First-principles data

With isotropic Eliashberg theory in PBEsol, we obtain for Na2AgCd5 (No. 139) an isotropic Migdal–Eliashberg critical temperature of 0.5 K.
With isotropic Eliashberg theory in r2SCAN, we obtain for Zr2CN (No. 166) an isotropic Migdal–Eliashberg critical temperature of 2.6 K.